Cu2SSiTe3Zn [P1], window: 150 450
functional: r²SCAN
position of the strongest infrared absorption line in the range 150 to 450 cm⁻¹: 414 cm-1
integrated molar absorption coefficient of the strongest IR line from 150 to 450 cm⁻¹: 516 km/mol per formula unit
volume-normalized sum of IR mode intensities from 150 to 450 cm⁻¹: 7.78 km/mol per Å³
strength of the most intense infrared absorption line from 150 to 450 cm⁻¹, normalised to the whole-spectrum total: 33 %
highest zone-centre vibrational wavenumber excluding the longitudinal-optical (LO) shift: 414 cm-1